[GW (G0W0 from PBE)] gamma-CuBr (#216): calculated smallest valence-to-conduction band gap at the same k-point = 1.303 eV; vs experiment: band gap 2.91 eV (zinc blende, 300 K)